DFT results

K2CrO4 (Pnma, No. 62) | PBE+U | ΔH_f: -2.1 eV/atom; vs experiment: formation enthalpy -1403.7 kJ/mol (298 K)